Calculated properties

DFT-HSE06 gives the Sc-Ru-Ga-Al compound Sc<sub>3</sub>RuGa<sub>2</sub>Al<sub>3</sub> (P-62m) (remark: doubtful: it includes the strain energy of another functional's geometry) a formation enthalpy of -0.76 eV per atom.